First-principles data

V3Al2C (P4132), B substituting for C, 1 in 4; OFR2; substitution energy E$_{sub}$: 0.63 eV
Co$_{3}$PtNi$_{2}$, (001)-oriented film, about 10 Å thick, with Fe for the outermost Co; r²SCAN; work function: 4.65 eV
YAuSi, (001) film, about 12 Å thick (on the ordered crystal's own axes); WC; work function: 2.66 eV
Zr$_{2}$NbAg (P4/mmm), (110) surface, 4.8 Å film; PBEsol; electronic DOS in a window of about ±0.2 eV centered on the Fermi energy: 1.154 states/eV per atom
SrCa$_{3}$Cu$_{4}$ (P3m1); r²SCAN; electronic DOS in a window of about ±0.2 eV centered on the Fermi energy: 0.519 states/eV per atom
TiMn$_{2}$O$_{6}$ (P-31m); PET-OMat-S (machine-learned potential) (remark: not the ground state); bulk modulus K: 207 GPa
petedunnite (CaZnSi2O6) (C2/c), Ga substituting for Si, 1 in 8; HSE06; computed widest DOS gap near the Fermi level E$_{F}$: 3.895 eV; computed electronic gap between occupied and empty levels: 1.876 eV; cell spin magnetic moment: 1 μB; largest single-site spin moment (m$_{max}$): 0.779 μB
Pt$_{3}$Pd$_{3}$S$_{11}$Cl (C2/m), middle pair; MACE-MPA-0 (machine-learned potential) (remark: doubtful: it includes the strain energy of another functional's geometry); pair interaction energy E$_{int}$ (negative values indicate attraction): 0.222 eV
Sr4PoS3 (Pm-3m); PBEsol; enthalpy of formation: -1.90 eV/atom
Mg$_{2}$CdZnTe$_{4}$ (R3m), (11-20) surface, 4.5 Å film; HISS; computed E$_{g}$^dir: 3.579 eV
Y6NiPt3Ag6 (P-6); PBEsol; mean atomic volume: 20.7 Å^3/atom
HfTi4Te10 (P-3m1), Se substituting for Te (site 5 of 5), 1 in 30; optB88-vdW (remark: doubtful: it includes the strain energy of another functional's geometry); substitution energy E$_{sub}$: -0.58 eV
InGaBP$_{3}$ (Cm); r²SCAN+SOC (remark: doubtful: it includes the strain energy of another functional's geometry); enthalpy of formation: -0.27 eV/atom
Ni$_{2}$CuAl$_{3}$ (P2$_{1}$/m), neutral copper-on-nickel antisite (site 1 of 2), 24-atom cell, from the pure elements; LDA (remark: doubtful: it includes the strain energy of another functional's geometry); defect formation energy: 0.96 eV
CoPtCu$_{2}$ (I4/mmm), (100) surface, 3.6 Å film; MS-B86bl; magnetic moment: 0.62 μB/atom
Pd$_{5}$HgP (P4/mmm), neutral mercury vacancy, 28-atom cell, from the pure elements; PET-OMat-S (machine-learned potential); defect formation energy: 1.80 eV